Q: What does ωB97M-V without VV10//ωB97X-D3(BJ) give for gaseous WO(OMe)2 (name: dimethoxooxotungsten) (remark: not checked against measurements)?
A: The isotropic static electronic polarizability is 12.5 Å³.

Task: estimate the r2SCAN+rVV10 result for one Ag atom adsorbed on 6% biaxially tensile-strained free-standing monolayer h-BN with a single B vacancy (at the first-order saddle point of the penetration path).
Answer: magnitude of z relative to the sheet midplane 0.00 angstrom, QB(Ag) 0.81 e, local magnetic moment on the Ag atom from Hirshfeld partitioning 0.58 μB, net magnetic moment (spin) 2 μB, closest Ag–N distance 1.97 angstrom and E_def of the sheet 0.29 eV

Q: What does r²SCAN give for an O atom (bonded to 3 In and 1 Ga; to 2 In and 1 Ga without the defect; 2.70 Å from the defect) at an O vacancy holding two H (charge +2; as one H on metal and a hydroxyl; the missing O was bonded to 3 In and 1 Ga; nearest metals In at 2.1 Å, Ga at 2.1 Å, In at 2.4 Å, In at 2.6 Å and In at 3.3 Å) in amorphous indium-gallium oxide (2:1 In:Ga) (remark: such values missed their lab check; a learned potential made the glass)?
A: The oxygen-17 quadrupolar coupling C_Q is 3.25 MHz and the quadrupole asymmetry parameter η is 0.37.

Task: estimate the r2SCAN+rVV10 result for the reaction O-H* + RuO4 → O* and (RuO4·H)* on Cu2O(100) with 5.6 bridging OH per nm² (a model of copper's native oxide) (1.43 nm² cell) (remark: its electronic state is in doubt).
Answer: newly formed H-O bond length in the product 0.98 angstrom

Task: estimate the HSE06 result for a near-interface N dangling bond back-bonded to three Ga for SiO2 on polar GaN faces (1.0 Å into the GaN from interface 2, the N face, (000-1), of GaN against SiO2, total charge 0, reaction: N• + H2 → N-H + H) (remark: one path at one site in one model; the products have a lower arrangement; not checked against measurements).
Answer: activation energy for the reverse reaction, Ea,r 1.03 eV

Task: estimate the HSE06 on r2SCAN geometries result for an O atom (bonded to 3 In at 2.04 to 2.11 Å) in amorphous In-Ga-Zn oxide (In:Ga:Zn = 4:1:1) (defect-free, quenched sample 2) (remark: such values missed their lab check; a learned potential made the glass).
Answer: oxygen-17 quadrupolar coupling C_Q 4.70 MHz

Q: What does PBEsol give for Pca2₁ Hf0.5Zr0.5O2 with 6.25% Sc on cation sites, compensated by vacancies on 1.56% of O sites (coherent with the (001) plane of the polar phase at -1% biaxial strain, in its own most stable orientation, one SQS supercell (Hf15Zr15Sc2O63)) (remark: not checked against measurements)?
A: The energy difference from the polar Pca2_1 film, E − E_film(Pca2_1) is 0.0 meV per formula unit.

Task: estimate the BEEF-vdW on rev-vdW-DF2 geometries result for an ordered monolayer of the thiol C12H26S (R-SH → RS* + ½ H2, R = dodecyl) on uncoated TiN(100) substrate (molecular coverage 4.48 nm⁻², 2 per periodic cell) (remark: not checked against measurements).
Answer: SAM formation energy per molecule vs the unfunctionalized surface and gas-phase precursor (negative if exothermic) -1.61 eV and substrate work function before coating 3.14 eV